First-principles data

Formula, Functional, Remark, Result
YAu on Ge(111), r2SCAN with HSE06 band edges, this method failed its lab check, n-type SBH 0.31 eV; p-type SBH 0.35 eV
FeCo(110) contact on antimony selenide (100), r2SCAN+rVV10 with HSE06 band edges, this method failed a lab check: a barrier's change between two metals on one substrate, n-type SBH 0.61 eV; p-type SBH 0.74 eV
Fm-3m Pd(110) on Fd-3m La2Zr2O7(110), r2SCAN+rVV10 with HSE06 band edges, this method failed a lab check: a barrier's change between two metals on one substrate, n-type SBH 2.50 eV; p-type SBH 3.04 eV
Hf3Ge(110) contact on rhombohedral molybdenum disulfide (0001), r2SCAN+rVV10 with HSE06 band edges, this method failed a lab check: a barrier's change between two metals on one substrate, n-type SBH 0.63 eV; p-type SBH 0.78 eV
interface between TiAl2 and AlGaSb2(110), r2SCAN with HSE06 band edges, this method failed its lab check, n-type SBH 0.38 eV; p-type SBH 0.46 eV
NbIr(100) contact on strontium pyrotantalate (010), r2SCAN+rVV10 with HSE06 band edges, this method failed a lab check: a barrier's change between two metals on one substrate, n-type SBH -0.14 eV; p-type SBH 4.49 eV
Mg3La on SiGe(110), r2SCAN with HSE06 band edges, this method failed its lab check, n-type SBH 0.72 eV; p-type SBH 0.31 eV
"interface between Hf3Si2 and silicon(111), with segregated F", r2SCAN with HSE06 band edges, this method failed its lab check, n-type SBH 0.33 eV; p-type SBH 0.79 eV
interface between tantalum monoboride and InAlAs2(001), r2SCAN with HSE06 band edges, this method failed its lab check, n-type SBH 0.70 eV; p-type SBH 0.66 eV
single-layer palladium diselenide supported on copper(100), r2SCAN+rVV10 with HSE06 band edges, "the sheet didn't stay whole; this method failed a lab check: a barrier's change between two contacts, against spectra", n-type SBH 0.912 eV; p-type SBH 1.333 eV
"interface between Ru2Si and silicon(110), with segregated Hf", r2SCAN with HSE06 band edges, this method failed its lab check, n-type SBH 0.48 eV; p-type SBH 0.64 eV
amorphous Hf0.6Mg0.4O1.6 on GaN, r2SCAN with hybrid band edges, a learned potential made the glass; this method failed a lab check: barrier for electrons, electron injection barrier 1.789 eV
Sc5Si3 on InAlAs2(001), r2SCAN with HSE06 band edges, this method failed its lab check, n-type SBH 0.22 eV; p-type SBH 1.14 eV
P-62m Pd2Si(0001) on Fm-3m Cs2TeBr6(111), r2SCAN+rVV10 with HSE06 band edges, this method failed a lab check: a barrier's change between two metals on one substrate, n-type SBH 0.20 eV; p-type SBH 2.24 eV
LaCu2(10-10) contact on tetragonal germanium dioxide (100), r2SCAN+rVV10 with HSE06 band edges, this method failed a lab check: a barrier's change between two metals on one substrate, n-type SBH -0.59 eV; p-type SBH 4.34 eV
interface between zirconium and InGaAs2(110), r2SCAN with HSE06 band edges, this method failed a lab check: a barrier's change between two contacts on one III–V crystal; this method failed a lab check: a barrier's change between two nitrides or other such compounds on Si or Ge, n-type SBH -0.10 eV; p-type SBH 0.61 eV